* an SnS-type monolayer of SiSe, in a form with the polar displacement turned along the zigzag axis, on the polar form's lattice: DFT (PBEsol) (remark: not checked against measurements; the gap closes away from the polar form, so it's sensitive to the k-mesh; the gap closes, so it's sensitive to the k-mesh) energy measured from that of the polar phase 47.16 meV per 4-atom cell